Simulation summary

1. amorphous InGaZnO4 of low density (5.53 g/cm³), O atom (bonded to 1 Ga and 2 Zn; 3.46 Å from the defect) at an O vacancy (charge 0; the missing O was bonded to 1 In, 1 Ga and 2 Zn; nearest metals Ga at 1.6 Å, Zn at 1.8 Å, In at 2.2 Å, Zn at 2.6 Å and Ga at 3.5 Å): LAK on r2SCAN geometries (remark: such values missed their lab check; a learned potential made the glass) ¹⁷O QCC (C_Q) 4.37 MHz